First-principles data

IrNi<sub>6</sub>CuAg<sub>4</sub> (Imm2, #44) | DFT-r2SCAN (remark: doubtful) | energy of formation: 0.29 eV/atom
TiTaNbCo<sub>9</sub> (P4mm, #99), V<sub>Co</sub><sup>×</sup> defect (next to 8 Co and 4 Nb), 48-atom cell, from the pure elements | DFT-r2SCAN (remark: doubtful: it includes the strain energy of another functional's geometry) | defect formation energy: 1.88 eV
WMoS3Se (Pmc21), sheet, 1 layer | rVV10 | cleavage energy: 0.46 J/m2
In<sub>2</sub>Ga<sub>2</sub>PAs<sub>3</sub> (Pm, #6), F<sub>i</sub><sup>×</sup> defect, 32-atom cell, from the pure elements | r²SCAN+rVV10 (remark: doubtful: it includes the strain energy of another functional's geometry) | defect formation energy: -2.25 eV
(100) ZrPt<sub>2</sub>Si<sub>2</sub> surface (P4/nmm, #129), 3.9 Å film | DFT-PBEsol | work function: 4.17 eV
Y<sub>2</sub>Sc<sub>2</sub>AlN<sub>5</sub> (C2/m, #12) | PET-OMAD-S (machine-learned potential) | shear modulus (Hill average): 122.2 GPa | Young's modulus (Hill average): 299.6 GPa | Poisson's ratio (Hill average): 0.226 | longitudinal speed of sound in a polycrystal: 8.236 km/s | transverse speed of sound in a polycrystal: 4.899 km/s | elastic Debye temperature: 707.3 K
In3AlP2Sb2 (Amm2), neutral P-on-Sb antisite (next to 2 Al and 2 In), 32-atom cell | DFT-HSE06 | mean outward shift of the defect site's first shell of neighbours: -0.191 Å | largest shift of a host atom: 0.193 Å
(110) MnP-type vanadium monosulfide surface, 5.5 Å film | DFT-PBEsol | calculated band gap: 0.00 eV
Zr<sub>4</sub>WZn<sub>3</sub> (P4/mmm, #123) | DFT-r2SCAN | lattice constant a: 3.366 Å | lattice constant c: 13.14 Å
Ag<sub>4</sub>Fe<sub>2</sub>Sn<sub>2</sub>Se<sub>7</sub>S (Pm, #6) | PET-OMat-S (machine-learned potential) (remark: not the ground state) | shear modulus (Hill average): 13.40 GPa | Young's modulus (Hill average): 36.65 GPa | highest zone-centre vibration of the computed cell: 287.3 cm⁻¹ | energy of mixing from Ag2FeSnSe4 and Ag2FeSnS4 in the Pmn21 structure: -0.273 meV/atom | Poisson's ratio (Hill average): 0.368 | longitudinal speed of sound in a polycrystal: 3.456 km/s
AuCu<sub>2</sub>InS<sub>4</sub> (I-42m, #121), V<sub>Au</sub><sup>×</sup> defect, 32-atom cell | PBEsol+DMFT | largest lasting moment of a d shell in the paramagnet: 0.025 μB | largest instantaneous moment of a d shell: 0.457 μB
Ta<sub>2</sub>Ti<sub>3</sub>C<sub>5</sub> (Immm, #71) | MS0 | calculated band gap: 0.00 eV